r²SCAN predicts that a Hf interstitial (Hfᵢ) in monoclinic hafnium(IV) oxide (charge 0) has a Bader charge of Hf (one atom 2.8 Å from the defect's centre) of 2.37 e, a Bader charge of Hf (one atom 3.0 Å from the defect's centre) of 2.58 e, a Bader charge of O (one atom 3.0 Å from the defect's centre) of -1.37 e, a Bader charge of Hf (one atom 3.2 Å from the defect's centre) of 2.58 e, a Bader charge of O (one atom 3.2 Å from the defect's centre) of -1.36 e and a Bader charge of O (one atom 3.3 Å from the defect's centre) of -1.37 e.